We ran harmonic transition-state theory on rev-vdW-DF2 on the reaction Rh(MeCp)(chd)* → Rh(chd)* + (MeCp)* on Rh(100) (chd: 1,3-cyclohexadiene) (remark: this method missed its lab check on barriers; an adsorbed state has a lower form, perhaps behind a barrier; the path may rise further; only an estimate, as no saddle converged) and found that its 200 °C forward rate constant, log10(k/s⁻¹) is 10.0, its 300 °C forward rate constant, log10(k/s⁻¹) is 10.4 and its 400 °C forward rate constant, log10(k/s⁻¹) is 10.6.
We ran harmonic transition-state theory on RPBE//rev-vdW-DF2 on the reaction Mo(CH2CHCH2)Cp(CO)2* → Mo(cyclo[CCHCHCHCH])(CH2CHCH2)(CO)2* + H* on Mo(321) precovered with 10.8 H per nm² (cell cross-section 1.67 nm^2) (remark: an adsorbate's ring lies on the surface, and has nearly left its metal; the barrier may be too high, as the path starts above the reactants' lowest state; the barrier may be too low, as DFT didn't follow the whole path; may be too fast, as any rise to the separated fragments isn't counted; the reactant is unbound in this method, so this means little) and found that its 200 °C forward rate constant, log10(k/s⁻¹) is 11.0, its 300 °C forward rate constant, log10(k/s⁻¹) is 11.6 and its 400 °C forward rate constant, log10(k/s⁻¹) is 12.0.
We ran harmonic transition-state theory on RPBE//rev-vdW-DF2 on the reaction CH3OH* → CH3* + OH* on Ru(10-15) precovered with 2.4 Me-amd per nm² (1.69 nm² cell, Me-amd: N,N'-dimethylacetamidinate) (remark: the reactant is unbound in this method, so this means little) and found that its 200 °C forward rate constant, log10(k/s⁻¹) is 0.4, its 300 °C forward rate constant, log10(k/s⁻¹) is 2.7 and its 400 °C forward rate constant, log10(k/s⁻¹) is 4.3.
When the reaction Ir(EtCp)(chd)* + O* → Ir(chd)* + cyclo[C(CH2CH3)(O)CHCHCHCH]* on Ir(111) precovered with 5.0 O per nm² (1.61 nm² cell, chd: 1,3-cyclohexadiene) is calculated with harmonic transition-state theory on rev-vdW-DF2 (remark: this method missed its lab check on clean surfaces' barriers; an adsorbed state may be short-lived; the path may rise further; only an estimate, as no saddle converged; may be too fast, as any rise to the separated fragments isn't counted), the log10 k_fwd (s⁻¹ per site, unit coverages) at 200 °C is 0.6, the log10 k_fwd (s⁻¹ per site, unit coverages) at 300 °C is 2.5 and the log10 k_fwd (s⁻¹ per site, unit coverages) at 400 °C is 3.9.
When breakdown of Hf(NH)I4 already adsorbed on Hf/N-terminated HfN(100) into HfI4* and NH* is calculated with harmonic transition-state theory on rev-vdW-DF2 (remark: this method missed its lab check on barriers; the saddle has no imaginary mode on a rigid slab), the 200 °C forward rate constant, log10(k/s⁻¹) is -8.8, the 300 °C forward rate constant, log10(k/s⁻¹) is -5.1, the 400 °C forward rate constant, log10(k/s⁻¹) is -2.5 and the log10(k_rev/s⁻¹) at 300 °C, per site at unit coverages is 1.9.